First-principles data

At the HSE06 hybrid DFT level, orthorhombic NO3Sr2Ta in Cmcm, orthorhombic ((010) biaxial strain, ε_∥ = -3.6%, ε_⊥ = 0) shows a calculated bandgap of 1.84 eV.
According to r2SCAN+rVV10, triclinic AsGa4In2NP4 in P1, triclinic ((100) plane strained biaxially by +0.5%) has an E_strained − E_unstrained of 0.503 meV per atom and a ⟨σ_∥⟩ (tension positive) of 0.789 GPa.
At the r2SCAN meta-GGA level, rhombohedral CaCl3ISr in R3m, rhombohedral (remark: doubtful) shows a m_e* of 0.89 mₑ.
According to HSE12s+SOC, orthorhombic Ba3S4Sn in Pmm2, orthorhombic (under 8 GPa pressure) has a calculated direct gap E_g,dir of 1.663 eV.
According to r2SCAN meta-GGA, rhombohedral CdMgO2 in R-3m, rhombohedral ((0001) biaxial strain, ε_∥ = +2%, ε_⊥ = 0) has an average distance from each atom to its closest neighbor of 2.224 Å, a minimum first-shell coordination distance d_min of O of 2.176 Å and a longest O bond length in the first coordination shell of 2.368 Å.
According to r2SCAN meta-GGA, corundum-type O3V2 (+1.6% axial strain in the [0001] direction) has a magnetic moment per atom of 0.80 μ_B/atom.
At the PET-MAD-S 1.6 (machine-learned potential) level, orthorhombic Hg2S2Te3Zn3 in Imm2, orthorhombic (uniaxially strained by +2% along [100], zero transverse strain) (remark: without LO-TO splitting) shows a highest phonon wavenumber at q = 0 (without LO–TO splitting) of 265 cm^-1.
At the PET-OMat-S (machine-learned potential) level, tetragonal InMg4Pd in I422, tetragonal shows a lowest zone-center optical phonon frequency (negative if imaginary) of 84.16 cm^-1.